We ran DFT (r2SCAN) on C substituting for N (next to 1 In, 3 Sc and 2 Y) in Y2Sc3In3N8 (Cmm2) (1 in 16) and found that its net spin magnetisation per cell is 1 μ_B and its maximum spin magnetic moment on a single atom is 0.544 μ_B.

When As substituting for Se in Mg4SeTe3 (R3m) (1 in 4) is calculated with DFT (r2SCAN), the net spin magnetisation per cell is 1 μ_B and the maximum spin magnetic moment on a single atom is 0.303 μ_B.

We ran DFT (r2SCAN) on the neutral point defect Ag_i in trigonal FrAgGeF6 (P312) (calculated in a cell of 27 atoms) and found that its net spin magnetisation per cell is 1 μ_B and its maximum spin magnetic moment on a single atom is 0.295 μ_B.

We ran r2SCAN+D3(BJ) on P substituting for S in WMoSSe3 (Pmm2) (1 in 8) (remark: doubtful) and found that its net spin magnetisation per cell is 0.250 μ_B and its maximum spin magnetic moment on a single atom is 0.047 μ_B.

We ran DFT (r2SCAN) on the neutral point defect v_Ca in rhombohedral CaTiF6 (R-3) (calculated in a cell of 32 atoms) and found that its net spin magnetisation per cell is 2 μ_B and its maximum spin magnetic moment on a single atom is 0.211 μ_B.

We ran r2SCAN+rVV10 on the neutral point defect Ba_i in tetragonal Ba3NiN2O (P4/mmm) (calculated in a cell of 28 atoms) and found that its net spin magnetisation per cell is 6 μ_B and its maximum spin magnetic moment on a single atom is 1.028 μ_B.

We ran DFT (PBEsol) on the point defect Ti_In in ZB InP (1 out of 16) and found that its net spin magnetisation per cell is 0.926 μ_B and its maximum spin magnetic moment on a single atom is 0.638 μ_B.

When the neutral point defect v_Ba in monoclinic Ba2LaNbO6 (P21/c) (calculated in a cell of 40 atoms) is calculated with HISS (remark: doubtful), the net spin magnetisation per cell is 2 μ_B.

We ran DFT (PBEsol) on the neutral point defect v_P (site 1 of 5) in orthorhombic In3Ga5P5As3 (Pmm2) (calculated in a cell of 32 atoms) (remark: doubtful) and found that its net spin magnetisation per cell is 0.411 μ_B and its maximum spin magnetic moment on a single atom is 0.031 μ_B.

When the point defect Sb_Si in tetragonal Ag2ZnSiTe4 (I-4) (12.5% Sb doping) is calculated with DFT (r2SCAN), the net spin magnetisation per cell is 1 μ_B and the maximum spin magnetic moment on a single atom is 0.116 μ_B.

When the point defect Ru_Ir in monoclinic LaIrO4 (P21/c) (1 out of 4) is calculated with DFT (r2SCAN), the net spin magnetisation per cell is 4.994 μ_B and the maximum spin magnetic moment on a single atom is 1.527 μ_B.

We ran PBEsol+U on the neutral point defect H_i in rhombohedral NiBi2PtO6 (R3) (calculated in a cell of 30 atoms) and found that its net spin magnetisation per cell is 5 μ_B and its maximum spin magnetic moment on a single atom is 1.728 μ_B.

When the neutral point defect H_i in monoclinic Gd2Si2O7 (C2/m) (calculated in a cell of 33 atoms) is calculated with DFT (PBEsol), the net spin magnetisation per cell is 41 μ_B and the maximum spin magnetic moment on a single atom is 6.738 μ_B.

When the point defect Fe_Ge (6-fold site) in orthorhombic CaGe2O5 (1 out of 8) is calculated with DFT-LDA, the net spin magnetisation per cell is 2 μ_B and the maximum spin magnetic moment on a single atom is 1.663 μ_B.

When the point defect Li_Si (site 2 of 3) in HP2-SiS2 (1 out of 12) is calculated with TASK, the net spin magnetisation per cell is 1 μ_B and the maximum spin magnetic moment on a single atom is 0.289 μ_B.

When the point defect Sb_Te (site 1 of 2) in trigonal CdZn3S2Te2 (P3m1) (1 out of 8) is calculated with DFT (PBEsol) (remark: doubtful: the moment doesn't fit the electron count, so bands are partly filled on this k-mesh), the net spin magnetisation per cell is 0.556 μ_B and the maximum spin magnetic moment on a single atom is 0.106 μ_B.

When the point defect Na_Sn in LiNbO3-type ZnSnO3 (R3c) (25% Na doping) is calculated with SCAN+rVV10, the net spin magnetisation per cell is 3 μ_B and the maximum spin magnetic moment on a single atom is 0.427 μ_B.

When F substituting for O (6-fold site) in tetragonal SrTiO3 (I4/mcm) (1 in 24) is calculated with r2SCAN+D3(BJ) (remark: doubtful: the moment doesn't fit the electron count, so bands are partly filled on this k-mesh), the net spin magnetisation per cell is 0.524 μ_B and the maximum spin magnetic moment on a single atom is 0.074 μ_B.

We ran DFT (PBEsol) on the neutral point defect Sn_Fe in tetragonal FeCoSn4 (I422) (calculated in a cell of 24 atoms) (remark: doubtful) and found that its net spin magnetisation per cell is 0.741 μ_B.

When the neutral point defect v_Rh in cubic ScRhZn4 (F-43m) (calculated in a cell of 24 atoms) is calculated with r2SCAN+D3(BJ)-ATM (remark: doubtful), the net spin magnetisation per cell is 1 μ_B.

We ran optB88-vdW on S substituting for I in matlockite-type BaFI (P4/nmm) (12.5% S) and found that its net spin magnetisation per cell is 1 μ_B and its maximum spin magnetic moment on a single atom is 0.804 μ_B.

We ran HISS on the point defect N_O in rhombohedral Ba2SrRuO6 (R-3) (1 out of 24) (remark: not the ground state) and found that its net spin magnetisation per cell is 7 μ_B and its maximum spin magnetic moment on a single atom is 1.303 μ_B.

We ran DFT (PBEsol) on the point defect Mg_In in monoclinic Ba2In2O5 (C2/m) (1 out of 8) and found that its net spin magnetisation per cell is 0.976 μ_B and its maximum spin magnetic moment on a single atom is 0.388 μ_B.

When the neutral point defect v_Si in cubic TiSiO4 (F-43m) (calculated in a cell of 24 atoms) is calculated with DFT (r2SCAN), the net spin magnetisation per cell is 4 μ_B.

We ran DFT (PBEsol) on the point defect O_F (6-fold site) in tetragonal K2ZnF4 (I4/mmm) (1 out of 20) and found that its net spin magnetisation per cell is 1 μ_B and its maximum spin magnetic moment on a single atom is 0.644 μ_B.

When the point defect Co_Sn in rocksalt SnSe (Fm-3m) (1 out of 16) is calculated with DFT-LDA (remark: doubtful), the net spin magnetisation per cell is 0.003 μ_B and the maximum spin magnetic moment on a single atom is 0.003 μ_B.

We ran vdW-DF-cx on the point defect Cd_Ga (site 1 of 4) in rhombohedral Ga4AlP3As2 (R3m) (1 out of 16) (remark: doubtful: the moment doesn't fit the electron count, so bands are partly filled on this k-mesh) and found that its net spin magnetisation per cell is 0.555 μ_B and its maximum spin magnetic moment on a single atom is 0.127 μ_B.

We ran DFT (r2SCAN) on the point defect Mn_Nb in L12 NbRu3 (Pm-3m) (1 out of 8) (remark: doubtful) and found that its net spin magnetisation per cell is 1.711 μ_B.

When the point defect Cr_V in trigonal Ta6NbVC4 (P3m1) (1 out of 4) is calculated with DFT (PBEsol) (remark: doubtful), the net spin magnetisation per cell is 0.914 μ_B and the maximum spin magnetic moment on a single atom is 0.543 μ_B.

We ran TASK on the point defect As_S (next to 4 Zn) in rhombohedral HgZn2S2Se (R3m) (1 out of 8) (remark: doubtful: the moment doesn't fit the electron count, so bands are partly filled on this k-mesh) and found that its net spin magnetisation per cell is 0.555 μ_B and its maximum spin magnetic moment on a single atom is 0.056 μ_B.

When a neutral Cl vacancy (site 1 of 2) in Ag2PbSnCl6 (R3) (30-atom cell) is calculated with DFT-LDA, the net spin magnetisation per cell is 1 μ_B and the maximum spin magnetic moment on a single atom is 0.099 μ_B.

When the neutral point defect v_O (site 3 of 4) in monoclinic LiFeW2O8 (C2/c) (calculated in a cell of 48 atoms) is calculated with DFT (PBEsol) (remark: not the ground state), the net spin magnetisation per cell is 18 μ_B and the maximum spin magnetic moment on a single atom is 3.644 μ_B.